Simulation summary

| Crystal | System | Functional | Remark | Stable charge state q at EF = EV (4H-SiC) [e] | Thermodynamically stable charge state with the Fermi level at the 4H-SiC CBM [e] |
|---|---|---|---|---|---|
| interstitial H near the polar-face SiO2/4H-SiC interfaces, model 3 | depth 5.0 Å in the amorphous SiO2 from interface 1 with the Si-face (0001) 4H-SiC, bonds to 1 O when charged +1, to 1 Si when charged -1 | r2SCAN | one site in one model; shallow levels aren't counted | 1 | -1 |